First-principles data

[r2SCAN-D4//ωB97X-D3(BJ)] gas-phase dissociative electron attachment e⁻ + TiCpCl → TiCp⁻ + Cl (remark: not checked against measurements; a ground state's spin is unsure; an electronic state is unsure): reaction threshold energy from thermochemistry at 0 K = 5.14 eV
[r2SCAN ΔSCF on HSE06 geometries] HfO2/SiO2 on s-Si0.5Ge0.5(001) (pseudomorphic to Si), Si atom (bonded to 4 Si at 2.36 to 2.37 Å; 6.0 Å into the Si0.5Ge0.5 from the Si0.5Ge0.5/SiO2 interface at the channel's lower face) in a stack (remark: atoms' shifts narrowly missed their lab check; one small model of the interface; the alloy is an ordered stand-in; the frozen core made Si's shifts 12% too large in test molecules): core-level shift (CLS) of Si 2p from its mean binding energy at interior sites of the Si0.5Ge0.5 = 0.02 eV
[r2SCAN+rVV10//rev-vdW-DF2] the reaction AlH(CH3)2* → AlH(CH3)* + CH3* on Al-terminated RuAl(100) (remark: the same calculation in rev-vdW-DF2 missed its lab check; the saddle has no imaginary mode on a rigid slab): intrinsic activation energy of the surface step, from the adsorbed reactant = 0.81 eV, transition-state energy referenced to the vapor-phase reactant = -1.43 eV
[r2SCAN on HSE06 geometries] 4H-SiC, pair made of O in an interstitial position and O in an interstitial position, 4H polytype, charge -1, spin 1/2, about C1 symmetry, nucleus: O with 1 C at 1.42 Å and 2 Si at 1.63 to 2.10 Å, part of the defect, 3.0 Å from the atom with the most spin (remark: this charge is never the stable one; in a test radical the isotropic part was over 25% off the all-electron value): isotropic hyperfine interaction with the oxygen-17 nucleus = 1.51 MHz, ¹⁷O dipolar hyperfine coupling T (A∥ = a_iso + 2T) = -0.46 MHz
[PBEsol on r2SCAN geometries] cubic InP (space group F-43m), C on P's site at the antiphase boundary on (110), with an in-plane translation away from the ideal structure, q = -1 (remark: not checked against measurements; the reference site may not be converged): segregation energy at the site closest to the fault plane (negative = bound) = -0.232 eV
[RPBE] hexagonal VSi2 (space group P6222), substitutional C impurity at the Si site (remark: not checked against measurements): formation energy above that of the most favorable C site, at the V-rich extreme where the formation energy of a native defect falls to zero = 0.00 eV, formation energy above that of the most favorable C site, at the Si-rich extreme where the formation energy of a native defect falls to zero = 1.38 eV, formation energy relative to the most stable C site, at the midpoint of the chemical potential range = 0.40 eV
[ωB97M-V//ωB97X-D3(BJ)] gas-phase dissociative ionization e⁻ + GaMe3(PMe3) → GaMe3 + PMe3⁺ + 2 e⁻ (remark: not checked against measurements): reaction threshold energy from thermochemistry at 0 K = 8.50 eV
[optB88-vdW//rev-vdW-DF2] reaction Ru(tmm)(CO)3* → Ru(tmm)(CO)2* + CO* on Ru(10-15), tmm: trimethylenemethane (remark: the same calculation in rev-vdW-DF2 missed its lab check; an earlier saddle may be higher; it probably has a faster way to split; the saddle is mainly another motion than the bond's breaking): intrinsic activation energy of the surface step, from the adsorbed reactant = 0.16 eV, transition-state energy referenced to the vapor-phase reactant = -4.43 eV
[r2SCAN+rVV10//rev-vdW-DF2] the reaction Rh(C2H4)2Cp(g) + 15/2 H2(g) → Rh(s) + 2 C2H4(g) + 5 CH4(g) (remark: this method missed its lab check, putting depositions too far uphill): electronic energy of reaction = -6.28 eV, Δ_rG at 200 °C, p_i = 1 bar for every gas = -4.86 eV, Δ_rG at 300 °C, p_i = 1 bar for every gas = -4.78 eV, Δ_rG at 400 °C, p_i = 1 bar for every gas = -4.68 eV
[r2SCAN on HSE06 geometries] quartz (SiO2) (space group P3221), pair made of a substitutional Ge impurity at the Si site and an O interstitial, charge +2, spin 1, about C1 symmetry, nucleus: O with 2 Si at 1.57 to 1.65 Å, 3.32 Å from the atom with the most spin (remark: in a test radical the isotropic part was over 25% off the all-electron value): isotropic hyperfine interaction with the oxygen-17 nucleus = -4.85 MHz, ¹⁷O dipolar hyperfine coupling T (A∥ = a_iso + 2T) = -1.87 MHz
[ωB97M-V/SMD//B3LYP-D4] the aqueous cleavage of the Si-N bond of Si(NH2)2F-NHSiH3 (a cluster model of silicon nitride) by H2F3⁻, 3 further explicit waters, etchant at 1 mol/L, associative path (remark: this method missed its lab check): relative Gibbs energy of the post-reaction complex (25 °C, separated reactants as zero) = -78.2 kJ/mol
[HSE06 on r2SCAN geometries] a-InGaZnO4 (cooling rate 3 K/ps), Ga atom (bonded to 4 O; 3.20 Å from the defect) at an O vacancy holding one H (charge +1; as H on metal; the missing O was bonded to 1 Ga and 3 Zn; nearest metals Ga at 1.8 Å, Zn at 1.9 Å, Zn at 2.9 Å, Zn at 3.1 Å and Ga at 3.3 Å) (remark: such values missed their lab check; a learned potential made the glass; includes a lasting rearrangement of the glass): C_Q (e²qQ/h) of ⁷¹Ga = 31.2 MHz
[r2SCAN+rVV10] amorphous HfO2 with 6.7 OH/nm², reaction [C4H10O3P]H* + Hf(OtBu)4 → [C4H10O3P]Hf(OtBu)3* + tBuOH (Hf(OtBu)4 = tetrakis(tert-butoxo)hafnium) at a full inhibitor layer of butylphosphonic acid (bound by BuPO3H2 + OH* → PC4H10O3* + H2O; 3.3 per nm²), lateral cell area: 1.19 nm² (remark: not checked against measurements; crowded by its periodic images; one patch of a glass that a learned potential made): barrier height measured from the adsorbed state = 1.27 eV
[r2SCAN + Boltzmann transport with a constant mean free path] orthorhombic Zr5Rh2In4 (space group Pbam), r2SCAN-optimized geometry with lattice parameters c < a < b (remark: this method missed its lab check; so anisotropic that a polycrystal's value can lie far from the mean): weak-field ordinary Hall coefficient at 295 K with the magnetic field along the a axis = -12.0 ×10⁻¹⁰ m³/C, ordinary R_H at 295 K (H ∥ b, low-field limit, negative if electron-like) = -6.96 ×10⁻¹⁰ m³/C, ordinary weak-field Hall coefficient at 295 K with the field along the c axis (negative for electron-like carriers) = -67.8 ×10⁻¹⁰ m³/C, ordinary Hall coefficient R_0 in the weak-field limit at 295 K, averaged over directions (negative for electron-like carriers) = -28.9 ×10⁻¹⁰ m³/C
[ωB97M-V//ωB97X-D3(BJ)] HfClBr2 + Br⁻ channel of DEA to gaseous HfClBr3 (remark: not checked against measurements): reaction threshold energy from thermochemistry at 0 K = 1.21 eV
[ωB97M-V//ωB97X-D3(BJ)] gas-phase dissociation AlCl2(OPh)⁻ → AlCl(OPh) + Cl⁻ (remark: not checked against measurements): ΔE_diss(0 K) = 2.65 eV